{"formula": "β-YSF(10-10) on top of cubic Si(110)", "xc": "r2SCAN+rVV10", "work of interfacial separation [J/m2]": 0.717, "minimum interfacial distance [angstrom]": 1.85, "interface dipole [eV]": -0.774}
{"formula": "F-43m ScPtSb(110) on I-42d CuGaSe2(110)", "xc": "r2SCAN+rVV10", "work of interfacial separation [J/m2]": 1.11, "minimum interfacial distance [angstrom]": 2.39, "interface dipole [eV]": -0.766}
{"formula": "Pm-3m Na3OCl(100) on I-43m Ca4Al6O13(100)", "xc": "r2SCAN+rVV10 with HSE06 band edges", "VBO (Na3OCl relative to Ca4Al6O13) [eV]": 2.75, "CBO (Na3OCl relative to Ca4Al6O13) [eV]": 0.811}
{"formula": "trigonal ZrTe2(0001) on top of orthorhombic AuSn4(110)", "xc": "r2SCAN+rVV10", "work of interfacial separation [J/m2]": 0.452, "minimum interfacial distance [angstrom]": 2.97, "contact potential difference Φ(ZrTe2) − Φ(AuSn4) [eV]": 0.600}